crystal	symmetry	theory	remark	energy of mixing ΔE_mix (reference states: HfSiO4 and HfGeO4, both in space group I41/amd) [meV atom⁻¹]
Hf2SiGeO8	#119	DFT-LDA	doubtful: it includes the strain energy of another functional's geometry	6.534